undercoordinated O with one Al neighbor near the interface of amorphous Al2O3 on monolayer MoS2, 0.9 Å into the amorphous Al2O3 from interface 2, total charge 0, reaction: O-H + H′2 → O-H′ + HH′
functional: HISS
remark: one path at one site in one model; not checked against measurements
relative energy of the initial configuration (zero: neutral passivated defect alone + gaseous H2): 0.16 eV
energy of the transition state with respect to a lone neutral passivated site and a free H2 molecule: 1.96 eV
EFS relative to isolated neutral passivated site + H2(g): 0.16 eV

arsenic dangling bond with two Ga back-bond neighbors near the interface between Al2O3 and As-terminated GaAs(001), 0.7 Å into the GaAs from interface 1, the upper As-terminated (001) face of GaAs against Al2O3, total charge 0, reaction: As-H + H′2 → As-H′ + HH′
functional: r2SCAN
remark: one path at one site in one model; an end point may not be fully relaxed; not checked against measurements
relative energy of the initial configuration (zero: neutral passivated defect alone + gaseous H2): 0.37 eV

Si₂Ge≡Si• defect at the SiO2/Si0.5Ge0.5(001) interface, Si0.5Ge0.5 pseudomorphic to Si, 0.8 Å into the Si0.5Ge0.5 from interface 2, total charge 0, reaction: Si-H + H′2 → Si-H′ + HH′
functional: r²SCAN+rVV10
remark: one path at one site in one model; the same calculation in HSE06 missed its lab check
relative energy of the initial configuration (zero: neutral passivated defect alone + gaseous H2): 0.16 eV
energy of the transition state with respect to a lone neutral passivated site and a free H2 molecule: 2.50 eV
EFS relative to isolated neutral passivated site + H2(g): 0.54 eV

Si(001)/SiO2 interface, model 3, Si dangling bond (backed by three Si, a centre of the Pb family) near the interface, 0.9 Å into the Si from interface 1, total charge 0, reaction: Si-H + H′2 → Si-H′ + HH′
functional: r2SCAN
remark: one path at one site in one model; the same calculation in HSE06 missed its lab check
relative energy of the initial configuration (zero: neutral passivated defect alone + gaseous H2): 0.08 eV
energy of the transition state with respect to a lone neutral passivated site and a free H2 molecule: 2.64 eV
EFS relative to isolated neutral passivated site + H2(g): 0.20 eV